Calculated properties

Q: What does DFT-r2SCAN give for monoclinic RuNaSiO₅ (C2/c, no. 15)?
A: The bulk modulus is 115 GPa.

Q: What does r²SCAN+U give for orthorhombic ZrCo₃O₅ (Pca2₁, no. 29)?
A: The calculated least direct gap is 1.55 eV.

Q: What does r²SCAN+rVV10 give for Fe2AuAs (P4/mmm)?
A: The density is 10.89 g/cm³, the energy above competing phases is 271 meV/atom, the cohesive energy is 3.98 eV/atom and the states at Fermi level is 0.54 per eV per atom.

Task: estimate the DFT-r2SCAN result for InTa3N6 (Cmcm).
Answer: volume 13.4 Å³ per atom